Calculated properties

formula; space group; case; theory; remark; result
Ba2IrNZn; P4/mmm, No. 123; +1% uniaxial strain parallel to [110]; MACE-MPA-0 (machine-learned potential); -; "energy relative to the unstrained cell 0.148 meV/atom; uniaxial stress, positive in tension 0.179 GPa"
ordered Sn0.25Ge0.125Si0.625; Cmm2, No. 35; -; rev-vdW-DF2; -; volume 24.0 Å³ per atom
Br5Cs2ITi; I4mm, No. 107; -; r2SCANh+SOC; -; computed smallest direct gap 1.906 eV
AgAuIr2Sn8; I4/mmm, No. 139; sheared by +2.25% between the [001] and [100] axes; HSE06; -; computed band gap 0.00 eV
InRh2Zn; Fm-3m, No. 225; -; PBEsol; without LO-TO splitting; highest zone-center phonon 211 cm⁻¹
In5GaP5As; P3m1; +2% biaxial strain in the (11-20) plane; PET-OMat-S (machine-learned potential); -; volume 26.8 Å³ per atom
B6Ni5Pt; Cm, No. 8; -; r²SCAN; -; volume 9.2 Å³ per atom
MoTaTiW; P4mm, No. 99; -; r²SCAN; -; "density of states within about 0.2 eV of the Fermi level 1.212 states/eV per atom; mean Fermi velocity 4.704 10⁵ m/s; Drude plasma energy (mean over directions) 7.565 eV; Drude plasma energy (in the basal plane) 7.575 eV; Drude plasma energy (along c) 7.543 eV; resistivity times mean free path, ρλ (mean over directions) 5.073 10⁻¹⁶ Ω m²"
Br2Cl4HfRb2; I4/m, No. 87; -; PBEsol; -; volume 30.6 Å³ per atom
Al5As3N2; I-4m2, No. 119; fixed Ga5N2As3 cell; PET-OMat-S (machine-learned potential); without LO-TO splitting; highest zone-center phonon 502 cm⁻¹
AlO6RuSr2; Fm-3m, No. 225; -; r²SCAN; "not the ground state; without LO-TO splitting"; highest zone-center phonon 821 cm⁻¹
Ga2At3; I41/amd; -; LDA; -; lowest optical phonon at the zone centre (negative if imaginary) -36.95 cm⁻¹
AlB8In2Ta; P6/mmm, No. 191; -; PBEsol; -; lowest optical phonon at the zone centre (negative if imaginary) -57.34 cm⁻¹
CsI6In2La; R3, No. 146; -; PBEsol; -; "elastic constant C13 8.10 GPa; elastic constant C33 10.77 GPa; elastic constant C44 3.89 GPa; Poisson's ratio (Hill average) 0.418"
AsB2P; P-4m2, No. 115; -3.6% uniaxial strain parallel to [100]; PET-MAD-S 1.6 (machine-learned potential); -; volume 12.3 Å³ per atom
ordered CdTe0.75Se0.25; P-43m, No. 215; -; PBEsol; doubtful; mean linear thermal expansion coefficient at 300 K 4.777 10⁻⁶/K